Simulation summary

According to r2SCAN ΔSCF, a Zn atom (neighbours O at 2.06, 2.08, 2.10 and 2.12 Å; H at 1.72 Å; nearest metal Zn at 2.93 Å; 1.72 Å from the defect) at an O vacancy with one H 2.9 Å away (charge -1; as H on metal; the missing O was bonded to 4 Zn; the metals nearest to the vacant site are Zn at 1.5 Å, Zn at 1.6 Å, Zn at 1.8 Å, Zn at 2.3 Å and Zn at 3.2 Å) in amorphous oxide of In and Zn in the atomic ratio 1:2 (remark: not checked against measurements; a learned potential made the glass; it may ionize in a larger cell; metals trap two of the electrons, and in HSE06 such forms are almost never as stable as charge +1; without the cell's charged background, about 0.2 eV higher per unit of positive charge) has a core-level Zn 2p binding-energy shift (relative to its element's mean in the defect-free film) of -0.33 eV. According to HSE06 ΔSCF on r2SCAN geometries, a Zn atom (with a share of the trapped electrons; neighbours O at 1.99, 2.02 and 2.26 Å; nearest metal Ga at 2.41 Å; 2.09 Å from the defect) at an O vacancy (charge 0; the missing O was bonded to 2 Ga and 2 Zn; nearest metals Zn at 2.1 Å, Ga at 2.2 Å, Ga at 2.2 Å, Zn at 2.3 Å and Ga at 3.5 Å) in amorphous oxide of Ga and Zn in the atomic ratio 2:1 (remark: not checked against measurements; a learned potential made the glass) has a core-level Zn 2p binding-energy shift (relative to its element's mean in the defect-free film) of -0.02 eV. According to r2SCAN ΔSCF, a Zn atom (neighbours O at 1.91, 1.95 and 2.04 Å; H at 1.60 Å; nearest metal Zn at 2.69 Å; 1.6 Å from the defect) at interstitial H (charge -1; as H on metal; nearest metals Zn at 1.6 Å, Zn at 1.7 Å, Ga at 2.8 Å, Ga at 3.3 Å and Zn at 3.4 Å) in amorphous Ga-Zn oxide (Ga:Zn = 1:1) (remark: not checked against measurements; a learned potential made the glass; usually not the lowest form at this charge; includes a lasting rearrangement of the glass; without the cell's charged background, about 0.2 eV higher per unit of positive charge) has a core-level Zn 2p binding-energy shift (relative to its element's mean in the defect-free film) of 0.09 eV. At the r2SCAN ΔSCF level, the metal atom (of those within 4 Å) whose 1s level changes most at an O vacancy (charge +2) in low-density a-InGaZnO4 (ρ = 4.75 g/cm³) (remark: not checked against measurements; a learned potential made the glass; without the cell's charged background, about 0.2 eV higher per unit of positive charge; some sites include a lasting rearrangement of the glass) shows a core-level Zn 2p binding-energy shift (relative to its element's mean in the defect-free film, mean over 14 sites where that is Zn) of 0.60 eV, a core-level Zn 2p binding-energy shift (relative to its element's mean in the defect-free film, lowest of 14 sites where that is Zn) of -0.08 eV and a core-level Zn 2p binding-energy shift (relative to its element's mean in the defect-free film, highest of 14 sites where that is Zn) of 1.62 eV.